Computed values

formula & space group & functional & remark & E_form [eV per atom] \\
\hline
CaCu3O4 & Pm-3n & LAK & doubtful: it includes the strain energy of another functional's geometry & -1.50 \\